Computed values

compound & case & functional & remark & result \\
\hline
non-crystalline Ga-Zn oxide of metal composition Ga:Zn = 1:5 & Ga atom (neighbours O at 1.84, 1.86 and 1.87 Å; H at 1.62 Å; nearest metal Zn at 3.04 Å; 1.62 Å from the defect) at an O vacancy holding one H (charge -1; as H on metal; the missing O was bonded to 2 Ga and 1 Zn; nearest metals Ga at 1.6 Å, Zn at 2.0 Å, Ga at 2.9 Å, Zn at 3.0 Å and Zn at 3.3 Å) & LAK ΔSCF on r2SCAN geometries & not checked against measurements; a learned potential made the glass; metals trap two of the electrons, and in HSE06 such forms are almost never as stable as charge +1; without the cell's charged background, about 0.2 eV higher per unit of positive charge & core-level Ga 2p binding-energy shift (relative to its element's mean in the defect-free film) 0.47 eV \\
amorphous In-Ga-Zn-O (In:Ga:Zn = 1:4:1) & nearest metal to an H on metal at interstitial H (charge -1) & r2SCAN ΔSCF & not checked against measurements; a learned potential made the glass; without the cell's charged background, about 0.2 eV higher per unit of positive charge; some sites include a lasting rearrangement of the glass; most sites probably have a lower form & core-level Ga 2p binding-energy shift (relative to its element's mean in the defect-free film, mean over 21 sites where that is Ga) -0.35 eV; core-level Ga 2p binding-energy shift (relative to its element's mean in the defect-free film, lowest of 21 sites where that is Ga) -0.91 eV; core-level Ga 2p binding-energy shift (relative to its element's mean in the defect-free film, highest of 21 sites where that is Ga) 0.17 eV; core-level Ga 2p binding-energy shift (relative to its element's mean in the defect-free film, mean over the 7 sites where it's bonded to 3 O and 1 H) -0.24 eV; core-level Ga 2p binding-energy shift (relative to its element's mean in the defect-free film, mean over the 10 sites where it's bonded to 4 O and 1 H) -0.38 eV; core-level Ga 2p binding-energy shift (relative to its element's mean in the defect-free film, mean over the 4 sites where it's bonded to 5 O and 1 H) -0.44 eV \\
coherently strained Al$_{0.25}$Ga$_{0.75}$N on GaN(0001) & Ga atom (bonded to 3 N at 1.94 Å; 2.0 Å from the defect's centre; 4.2 Å into the Al0.25Ga0.75N from the interface at the Ga face (0001) of GaN) at an N vacancy (charge +1; 3.5 Å into the Al0.25Ga0.75N from the interface at the Ga face (0001) of GaN) in a stack & HSE06 ΔSCF & atoms' shifts narrowly missed their lab check; one small model of the interface; the alloy is an ordered stand-in; includes this model's interface dipole & core-level Ga 2p binding-energy shift (relative to the mean line inside the GaN without the defect) 0.67 eV \\
bilayer of a-Al$_2$O$_3$ on top of a-InGa$_3$Zn$_2$O$_8$ & Ga atom (bonded to 4 O at 1.81 to 1.89 Å; 2.4 Å from the defect's centre; 0.4 Å into the amorphous InGa3Zn2O8 from the interface) at an O vacancy (charge +2; 0.2 Å into the amorphous InGa3Zn2O8 from the interface) in a stack & PBEsol ΔSCF on HSE06 geometries & atoms' shifts narrowly missed their lab check; one small model of the interface; includes a wider rearrangement of the stack & core-level Ga 2p binding-energy shift (relative to the same atom without the defect) 0.43 eV; initial-state part of the Ga 2p shift (relative to the same atom without the defect) 0.34 eV; final-state (screening) part of the Ga 2p shift (relative to the same atom without the defect) 0.09 eV \\
non-crystalline In-Ga oxide of metal composition In:Ga = 1:5 & Ga atom (neighbours O at 1.89, 1.93, 1.93 and 2.14 Å; H at 1.65 Å; nearest metal Ga at 2.89 Å; 1.65 Å from the defect) at an O vacancy holding one H (charge +1; as H on metal; the missing O was bonded to 1 In and 2 Ga; nearest metals Ga at 2.0 Å, In at 2.1 Å, Ga at 3.0 Å, Ga at 3.1 Å and Ga at 3.6 Å) & LAK ΔSCF on r2SCAN geometries & not checked against measurements; a learned potential made the glass; without the cell's charged background, about 0.2 eV higher per unit of positive charge & core-level Ga 2p binding-energy shift (relative to its element's mean in the defect-free film) 0.84 eV \\
non-crystalline Ga-Zn oxide of metal composition Ga:Zn = 5:1 & Ga atom (neighbours O at 1.78, 1.79 and 1.83 Å; H at 1.70 Å; nearest metal Ga at 2.90 Å; 1.7 Å from the defect) at an O vacancy holding one H (charge +1; as H on metal; the missing O was bonded to 2 Ga and 1 Zn; nearest metals Ga at 2.0 Å, Ga at 2.0 Å, Zn at 2.6 Å, Ga at 3.1 Å and Ga at 3.3 Å) & LAK ΔSCF on r2SCAN geometries & not checked against measurements; a learned potential made the glass; without the cell's charged background, about 0.2 eV higher per unit of positive charge & core-level Ga 2p binding-energy shift (relative to its element's mean in the defect-free film) 0.22 eV \\
amorphous In-Ga oxide (In:Ga = 1:1) & Ga atom (neighbours O at 1.83, 1.87, 1.87 and 2.29 Å; H at 1.73 Å; nearest metal Ga at 3.09 Å; 1.73 Å from the defect) at an O vacancy holding two H (charge +2; as one H on metal and a hydroxyl; the missing O was bonded to 3 Ga; nearest metals Ga at 1.9 Å, Ga at 2.0 Å, Ga at 2.4 Å, In at 3.3 Å and Ga at 3.3 Å) & LAK ΔSCF on r2SCAN geometries & not checked against measurements; a learned potential made the glass; without the cell's charged background, about 0.2 eV higher per unit of positive charge & core-level Ga 2p binding-energy shift (relative to its element's mean in the defect-free film) 0.68 eV \\
amorphous In-Ga-Zn-O (In:Ga:Zn = 3:1:2) & nearest metal to an H on metal at an O vacancy holding one H (charge -1; with two electrons trapped on metals) & HSE06 ΔSCF on r2SCAN geometries & not checked against measurements; a learned potential made the glass; without the cell's charged background, about 0.2 eV higher per unit of positive charge; most sites may ionize in a larger cell; most sites are probably less stable than at charge +1 & core-level Ga 2p binding-energy shift (relative to its element's mean in the defect-free film, mean over 4 sites where that is Ga) -0.03 eV; core-level Ga 2p binding-energy shift (relative to its element's mean in the defect-free film, lowest of 4 sites where that is Ga) -0.33 eV; core-level Ga 2p binding-energy shift (relative to its element's mean in the defect-free film, highest of 4 sites where that is Ga) 0.58 eV; core-level Zn 2p binding-energy shift (relative to its element's mean in the defect-free film, mean over 9 sites where that is Zn) 0.12 eV; core-level Zn 2p binding-energy shift (relative to its element's mean in the defect-free film, lowest of 9 sites where that is Zn) -0.48 eV; core-level Zn 2p binding-energy shift (relative to its element's mean in the defect-free film, highest of 9 sites where that is Zn) 0.49 eV \\